Computed values

ZnCr2GeO6 (space group R3); r2SCAN + SOC; MCA constant 0.013 MJ/m³; magnetocrystalline anisotropy energy 0.0041 meV per magnetic atom
orthorhombic Co6Ge2B (space group Amm2); r2SCAN + SOC; MCA constant 0.41 MJ/m³; magnetocrystalline anisotropy energy 0.041 meV per magnetic atom
trigonal Pd2Pt (space group P-3m1); r2SCAN + SOC; MCA constant 1.30 MJ/m³; magnetocrystalline anisotropy energy 0.12 meV per magnetic atom; μ₀H_a 11 T; magnetic hardness parameter 4.36; upper bound on (BH)_max 17 kJ/m³
monoclinic Li2MnScS4 (space group P2/m); r2SCAN + SOC; MCA constant 0.043 MJ/m³; magnetocrystalline anisotropy energy 0.036 meV per magnetic atom; μ₀H_a 0.31 T; magnetic hardness parameter 0.68; upper bound on (BH)_max 23 kJ/m³
tetragonal VMn2Ru3 (space group P4/mmm); r2SCAN + SOC; MCA constant 1.09 MJ/m³; magnetocrystalline anisotropy energy 0.27 meV per magnetic atom
orthorhombic CrZn3 (space group Cmcm); r2SCAN + SOC; MCA constant 0.083 MJ/m³; magnetocrystalline anisotropy energy 0.029 meV per magnetic atom
tetragonal CsNa2MnO4 (space group I-42m); r2SCAN + SOC; MCA constant -0.011 MJ/m³; magnetocrystalline anisotropy energy -0.0091 meV per magnetic atom
Fe15GaGe4 (space group P4/mmm); r2SCAN + SOC; MCA constant 0.11 MJ/m³; magnetocrystalline anisotropy energy 0.012 meV per magnetic atom; μ₀H_a 0.16 T; magnetic hardness parameter 0.21; upper bound on (BH)_max 209 kJ/m³
Zr3Co7Cu2 (space group R-3m); r2SCAN + SOC; MCA constant -0.25 MJ/m³; magnetocrystalline anisotropy energy -0.036 meV per magnetic atom
hexagonal MnAl2Si (space group P6_3/mmc); r2SCAN + SOC; MCA constant 0.014 MJ/m³; magnetocrystalline anisotropy energy 0.0048 meV per magnetic atom
orthorhombic SrFe2Ga3 (space group Cmcm); r2SCAN + SOC; MCA constant 0.046 MJ/m³; magnetocrystalline anisotropy energy 0.016 meV per magnetic atom
tetragonal BaFe2As2 (Ba122) (space group I4/mmm); r2SCAN + SOC; MCA constant 0.28 MJ/m³; magnetocrystalline anisotropy energy 0.094 meV per magnetic atom
orthorhombic Ni3Pd3Pt2 (space group Immm); r2SCAN + SOC; MCA constant 0.72 MJ/m³; magnetocrystalline anisotropy energy 0.16 meV per magnetic atom; μ₀H_a 3.7 T; magnetic hardness parameter 1.96; upper bound on (BH)_max 47 kJ/m³
monoclinic (NH4)2NaVF6 (space group C2/m); r2SCAN + SOC; MCA constant 0.0002 MJ/m³; magnetocrystalline anisotropy energy 0.0001 meV per magnetic atom
orthorhombic LaCo3 (space group Pmmn); r2SCAN + SOC; MCA constant 0.14 MJ/m³; magnetocrystalline anisotropy energy 0.021 meV per magnetic atom
tetragonal La2CoNi3P4 (space group P-4m2); r2SCAN + SOC; MCA constant 0.062 MJ/m³; magnetocrystalline anisotropy energy 0.060 meV per magnetic atom
Co3RuGa4 (space group Pmmm); r2SCAN + SOC; MCA constant 0.32 MJ/m³; magnetocrystalline anisotropy energy 0.065 meV per magnetic atom
orthorhombic Co2Ga (space group Pnma); r2SCAN + SOC; MCA constant 0.24 MJ/m³; magnetocrystalline anisotropy energy 0.027 meV per magnetic atom; μ₀H_a 0.61 T; magnetic hardness parameter 0.56; upper bound on (BH)_max 192 kJ/m³
orthorhombic Ti5Pd6Sn (space group Immm); r2SCAN + SOC; MCA constant 0.24 MJ/m³; magnetocrystalline anisotropy energy 0.058 meV per magnetic atom; μ₀H_a 2.0 T; magnetic hardness parameter 1.83; upper bound on (BH)_max 18 kJ/m³
orthorhombic Y2CoNiZn (space group Imm2); r2SCAN + SOC; MCA constant 0.13 MJ/m³; magnetocrystalline anisotropy energy 0.077 meV per magnetic atom
monoclinic VNi2Pt8 (space group C2/m); r2SCAN + SOC; MCA constant 0.56 MJ/m³; magnetocrystalline anisotropy energy 0.18 meV per magnetic atom
tetragonal Y2MnCoSi2 (space group P-4m2); r2SCAN + SOC; MCA constant 0.42 MJ/m³; magnetocrystalline anisotropy energy 0.14 meV per magnetic atom; μ₀H_a 3.9 T; magnetic hardness parameter 2.70; upper bound on (BH)_max 14 kJ/m³
orthorhombic Na2FeO4 (sodium ferrate) (space group Cmcm); r2SCAN + SOC; MCA constant 0.0019 MJ/m³; magnetocrystalline anisotropy energy 0.0011 meV per magnetic atom
tetragonal Mn2Ni9Ge (space group P4/mmm); r2SCAN + SOC; MCA constant 0.0082 MJ/m³; magnetocrystalline anisotropy energy 0.0007 meV per magnetic atom